formula & case & functional & remark & net Mo growth per cycle at 200 °C [atoms/nm²] \\
\hline
AB-type thermal ALD cycle for Mo on Mo(110) (A = Mo((CH$_{3}$)$_{3}$CN)2Cl$_{2}$, B = H$_{2}$) & doses: 10 Pa for 2 s then 100 Pa for 10 s, with 5 s purges & a mean-field microkinetic model on r2SCAN+rVV10//rev-vdW-DF2 (worse than guessing on published processes) & this model missed its lab check; the model has no sink for the precursor's carbon, so any that stays limits growth; no growth of Mo, with solid MoC favoured; that may be false, as this functional puts deposition too far uphill & 0.00 \\